DFT results

ordered Ba0.75Sr0.25O (space group Pm-3m), [001] axis strained uniaxially by +1.5%
functional: MACE-MPA-0 (machine-learned potential)
strain-induced change in total energy: 1.412 meV per atom
σ (uniaxial, tension positive): 1.405 GPa

GeSi2N4 (space group R3m), +2.4% uniaxial strain along [1-100]
functional: CHGNet 0.3.0 (machine-learned potential)
strain-induced change in total energy: 5.225 meV per atom
σ (uniaxial, tension positive): 7.437 GPa

GaAlO3 (space group Cm), +2% biaxial strain in the (100) plane
functional: DFT (PBE)
strain-induced change in total energy: 6.233 meV per atom
avg. in-plane stress (+ = tension): 4.942 GPa

Bi6Se5Te (space group P3m1), biaxially strained by +2% in the (0001) plane
functional: PET-OMat-S+D3(BJ) (machine-learned potential)
strain-induced change in total energy: 3.110 meV per atom
avg. in-plane stress (+ = tension): 0.861 GPa

zinc-blende AlAs (space group F-43m), -3% biaxial strain in the (001) plane, other dimensions held
functional: PBE+D3
strain-induced change in total energy: 22.06 meV per atom
avg. in-plane stress (+ = tension): -5.323 GPa

O2Si (space group P6_222), biaxially strained by +1% in the (10-10) plane
functional: DFT (r2SCAN)
strain-induced change in total energy: 1.740 meV per atom
avg. in-plane stress (+ = tension): 2.227 GPa

SnGe3Te4 (space group C2/m), +0.8% uniaxial strain along [001]
functional: DFT (PBEsol)
strain-induced change in total energy: 0.374 meV per atom
σ (uniaxial, tension positive): 0.583 GPa

Co3FeMnPd3 (space group P4mm), biaxially strained by +1.6% in the (001) plane
functional: MACE-MPA-0 (machine-learned potential)
strain-induced change in total energy: 2.842 meV per atom
avg. in-plane stress (+ = tension): 2.067 GPa

AsGaIn2Sb2 (space group Imm2), biaxially strained by +3.6% in the (010) plane
functional: DFT (PBEsol)
strain-induced change in total energy: 21.94 meV per atom
avg. in-plane stress (+ = tension): 3.143 GPa

CoFe3 (space group Cmmm), [010] axis strained uniaxially by -1.5%
functional: SevenNet-l3i5 (machine-learned potential)
strain-induced change in total energy: 0.504 meV per atom
σ (uniaxial, tension positive): -0.484 GPa

Ge5Si11 (space group Pm), -1% biaxial strain in the (010) plane
functional: PET-OMAD-S (machine-learned potential)
strain-induced change in total energy: 2.091 meV per atom
avg. in-plane stress (+ = tension): -1.646 GPa

ε-Fe, biaxially strained by +2.25% in the (10-10) plane
functional: SevenNet-0 (machine-learned potential)
strain-induced change in total energy: 4.150 meV per atom
avg. in-plane stress (+ = tension): 1.875 GPa

ordered SnSe0.4Te0.6 (space group R-3m), +2.4% [0001] uniaxial strain, lateral dimensions fixed
functional: DFT (r2SCAN)
strain-induced change in total energy: 3.561 meV per atom
σ (uniaxial, tension positive): 1.578 GPa

ordered Sn0.75Ge0.25Se2 (space group P2/m), +2% [100] uniaxial strain, lateral dimensions fixed
functional: PBE+D3(BJ)
strain-induced change in total energy: 3.085 meV per atom
σ (uniaxial, tension positive): 2.024 GPa

PtSe4Sn, two-dimensional structure, biaxial strain ε∥ = +2%
functional: PET-MAD-S 1.6 (machine-learned potential)
strain-induced change in total energy: 8.808 meV per atom
avg. in-plane σ2D (tension > 0): 1.637 N/m

HfS2Se2Sn (space group P3m1), biaxially strained by +3% in the (0001) plane
functional: r2SCAN+rVV10
strain-induced change in total energy: 19.72 meV per atom
avg. in-plane stress (+ = tension): 4.210 GPa

ordered In0.4Ga0.6As (space group R3m), biaxially strained by -0.75% in the (0001) plane
functional: PET-MAD-S 1.6+D3(BJ) (machine-learned potential)
strain-induced change in total energy: 1.185 meV per atom
avg. in-plane stress (+ = tension): -1.017 GPa

geikielite (MgTiO3) (space group R-3), -2% uniaxial strain along [11-20]
functional: rigid-ion Morse (force field)
strain-induced change in total energy: 3.417 meV per atom
σ (uniaxial, tension positive): -5.130 GPa

HfZr3O8 (space group P-4m2), +1.6% biaxial strain in the (001) plane
functional: rev-vdW-DF2
strain-induced change in total energy: 9.230 meV per atom
avg. in-plane stress (+ = tension): 8.548 GPa

Hf3Se5Te, sheet, +1.2% biaxial strain in its plane
functional: MACE-MPA-0 (machine-learned potential)
strain-induced change in total energy: 2.617 meV per atom
avg. in-plane σ2D (tension > 0): 0.807 N/m

TaMo2N3 (space group P-6m2), +1% uniaxial strain along [0001]
functional: PET-OMat-S (machine-learned potential)
strain-induced change in total energy: 2.145 meV per atom
σ (uniaxial, tension positive): 6.447 GPa

GaMgN4ScSn (space group Pm), +3.6% biaxial strain in (100), no Poisson relaxation
functional: PW91
strain-induced change in total energy: 31.81 meV per atom
avg. in-plane stress (+ = tension): 9.307 GPa

15R-SiC (space group R3m), -1.5% biaxial strain in the (0001) plane
functional: Tersoff (force field)
strain-induced change in total energy: 8.921 meV per atom
avg. in-plane stress (+ = tension): -9.432 GPa

BiNbO6Sn2, two-dimensional structure, biaxial strain ε∥ = +0.8%
functional: DFT (PBEsol)
strain-induced change in total energy: 1.111 meV per atom
avg. in-plane σ2D (tension > 0): 0.956 N/m

mullite-type Al4Bi2O9, biaxially strained by +1% in the (001) plane
functional: DFT (PBEsol)
strain-induced change in total energy: 1.494 meV per atom
avg. in-plane stress (+ = tension): 2.303 GPa

ordered W0.875Mo0.125 (space group C2/m), +1.5% biaxial strain in (001), no Poisson relaxation
functional: EAM (force field)
strain-induced change in total energy: 15.14 meV per atom
avg. in-plane stress (+ = tension): 9.837 GPa

ScZrRu3Ni3 (space group P-4m2), +1.6% uniaxial strain along [110], other dimensions held
functional: PET-OMat-S (machine-learned potential)
strain-induced change in total energy: 3.080 meV per atom
σ (uniaxial, tension positive): 4.239 GPa

ClCsO3 (space group Pnma), +3.6% biaxial strain in (001), no Poisson relaxation
functional: PET-OMat-S (machine-learned potential)
strain-induced change in total energy: 3.799 meV per atom
avg. in-plane stress (+ = tension): 0.625 GPa

C4HfSi2Ti (space group P3m1), +3% biaxial strain in (0001), no Poisson relaxation
functional: vdW-DF-cx
strain-induced change in total energy: 26.86 meV per atom
avg. in-plane stress (+ = tension): 11.01 GPa

CoFeNi2 (space group Pmmm), biaxially strained by -3% in the (001) plane
functional: SevenNet-l3i5 (machine-learned potential)
strain-induced change in total energy: 24.39 meV per atom
avg. in-plane stress (+ = tension): -12.20 GPa

AlCu2InO4 (space group P-6m2), [0001] axis strained uniaxially by -1%
functional: DFT (PBEsol)
strain-induced change in total energy: 1.364 meV per atom
σ (uniaxial, tension positive): -3.661 GPa

Mg2PdPt (space group Fm-3m), [111] axis strained uniaxially by -1%
functional: SevenNet-l3i5 (machine-learned potential)
strain-induced change in total energy: 0.581 meV per atom
σ (uniaxial, tension positive): -1.183 GPa